Simulation summary

* ZrCoCu$_{2}$ in I4/mmm: MS0 calculated band-gap energy 0.00 eV
* ZnVO$_{3}$ (010) surface in Cmcm, 10.2 Å slab: GGA-PBEsol valence band maximum below the vacuum level 5.05 eV
* CsAuH3 in I4/mmm, (100) surface, 12.5 Å film: HSEsol E$_{vac}$ − E$_{CBM}$ 1.96 eV
* La$_{2}$Ni (110) surface in C2/m, 7.0 Å slab: BLYP DOS near E$_{F}$ (about ±0.2 eV) 1.303 states/eV per atom
* Sn3Ge8Si in Cm, C substituting for Ge (site 8 of 8), 1 in 24: HSE calculated E$_{LUMO}$ − E$_{HOMO}$ 0.115 eV
* Rb$_{2}$NaRhBr$_{6}$, (10-10) film, thickness ≈ 13 Å, indices referred to the ordered cell: r²SCAN calculated E$_{g}$^dir 1.905 eV
* MoCu3Se4 in P-43m: HSEsol DOS near E$_{F}$ (about ±0.4 eV) 0.588 states/eV per atom
* Ta$_{2}$NbWS$_{8}$ in P3m1: HSE DOS near E$_{F}$ (about ±0.4 eV) 0.428 states/eV per atom